First-principles data

## Sc2SbTe (Pmmn)
GGA-PBEsol results
heat of formation: -1.14 eV atom⁻¹

## Cu4Mg2SiGeS8 (Amm2)
r²SCAN results
electron effective mass m*: 0.33 m₀